- OsC2O2I3 in Cm: r²SCAN+rVV10 calculated least direct gap 1.16 eV
- AgReS4 in I222: r²SCAN+rVV10 bulk modulus 20 GPa
- potassium metaphosphate in Cmc2_1: r²SCAN+rVV10 net magnetic moment 0.00 μB per atom
- NiRb2P2 in Cmcm: r2SCAN volume 26.9 Å³ per atom
- ZnPd3BaSi4 in Cmcm: r²SCAN+rVV10 volume 17.8 Å³ per atom
- Bi4Te3Se3 in Pmn21, no spin: r²SCAN+rVV10 density 7.57 g/cm³, cohesive energy 2.89 eV/atom
- K3CoF6 in I4/m, element: Co: PBEsol+U+V (U and V by linear response) largest moment of an atom by PBEsol+U+V 3.04 μB
- Tc2VO8 in C2/m: r²SCAN+rVV10 largest atomic moment 1.44 μB, magnetisation 0.00 T, lead of parallel spins over the best other order -139 meV per magnetic atom